[r²SCAN] TaMo3 (P4/mmm): formation energy from the elements = -0.12 eV per atom
[r2SCAN+U] Ni2YTlO7 (Imma, No. 74): formation energy from the elements = -1.49 eV per atom
[r²SCAN] CuNb2Ti (P4/nmm, No. 129): formation energy from the elements = -0.05 eV per atom
[r²SCAN] monoclinic Dy2O3: formation energy from the elements = -3.88 eV per atom; vs lab value: Dy2O3 (Ia-3): formation enthalpy = -1863.1 kJ/mol (298 K)
[r2SCAN+rVV10] In6Ga2SeS7 (R3m): formation energy from the elements = -0.69 eV per atom
[r2SCAN+rVV10] Lu3Pb2Li3Te8 (R-3m, No. 166): formation energy from the elements = -1.15 eV per atom
[r²SCAN] Pb13Ga2Y5 (Pm, No. 6), spin polarization neglected: formation energy from the elements = -0.37 eV per atom
[r²SCAN] ZnAlAsS (R3m): formation energy from the elements = -0.80 eV per atom
[r²SCAN] Cs4Ti3SiB4O16 (I-42m): formation energy from the elements = -2.75 eV per atom
[r²SCAN] MoZr3C4 (R-3m, No. 166): formation energy from the elements = -0.73 eV per atom
[r2SCAN+U] NaFePtO4 (P21/c): formation energy from the elements = -1.39 eV per atom
[HSE] InBe2CuSe4 (I-42m, No. 121): formation energy from the elements = -0.72 eV per atom
[r²SCAN] HgAg4P12 (P21/c, No. 14): formation energy from the elements = -0.02 eV per atom
[r²SCAN] Ni3H2Se (P4/nmm, No. 129): formation energy from the elements = -0.11 eV per atom
[r²SCAN] TaBP2O9 (I-4c2, No. 120): formation energy from the elements = -2.61 eV per atom
[r²SCAN] V2TiCrRbO8 (Cm, No. 8): formation energy from the elements = -2.71 eV per atom